Computed values

formula; symmetry; case; functional; remark; result
zinc-blende ZnS; F-43m; Cl on S's site next to interstitial H; hybrid DFT (HSE06); Cl_S–H_i(+2) is lower with its parts further apart; binding energy (positive if they attract) (Fermi level at the valence band's top) -0.45 eV
Al4GeO8; C2/m; -; DFT (r2SCAN); -; "nearest neighbours (Al–O) 1.74 Å; nearest neighbours (Ge–O) 1.84 Å"